Calculated properties

At the DFT-HSE06 level, tetragonal PtScTaO6 in P42nm shows a theoretical smallest direct gap of 3.07 eV, a theoretical SOC-corrected band gap of 2.73 eV and a theoretical smallest direct gap including spin–orbit coupling (SOC) of 3.04 eV.
At the DFT-HSE06 level, orthorhombic RbAgMnSe2 in Cmme shows a theoretical smallest direct gap of 2.69 eV.
At the DFT-HSE06 level, PmTb2HoN4 in P2/m (remark: 4f levels left out) shows a theoretical smallest direct gap of 0.74 eV.
According to DFT-r2SCAN, trigonal CsRbGeF6 in P312 has a theoretical smallest direct gap of 6.75 eV.
At the DFT-HSE06 level, triclinic C10H13ClN4O3 in P-1 shows a theoretical smallest direct gap of 4.91 eV and a theoretical SOC-corrected band gap of 4.91 eV.
According to DFT-HSE06, monoclinic C11H7N5 in Cc has a theoretical smallest direct gap of 3.78 eV and a theoretical SOC-corrected band gap of 3.71 eV.
According to r2SCAN+rVV10, orthorhombic Rb2MnSiSe4 in Fddd has a theoretical smallest direct gap of 2.30 eV.
At the DFT-r2SCAN level, monoclinic Hf2Rh2BiSb in Pm shows a theoretical smallest direct gap of 1.14 eV and a theoretical SOC-corrected band gap of 1.10 eV.
According to DFT-HSE06, LaAuOTe in P4/nmm has a theoretical smallest direct gap of 1.63 eV, a theoretical SOC-corrected band gap of 1.42 eV and a theoretical smallest direct gap including spin–orbit coupling (SOC) of 1.42 eV.
At the DFT-HSE06 level, Cs2K2RuO4 in C2/m shows a theoretical smallest direct gap of 2.06 eV.
At the DFT-HSE06 level, orthorhombic C10H8CdN6S2 in Cmce shows a theoretical smallest direct gap of 3.21 eV and a theoretical SOC-corrected band gap of 3.15 eV.
According to DFT-HSE06, monoclinic NiSe2O5 in C2/c has a theoretical smallest direct gap of 3.66 eV.